First-principles data

1. HF-modified α-Al2O3(0001) (7.3 molecules/nm² adsorbed on the bare surface), 1.37 nm² surface cell: HSE06//r²SCAN+rVV10 (remark: a rebuilt layer, which a real surface needn't reach) CBM of the slab's upper half vs. vacuum -1.31 eV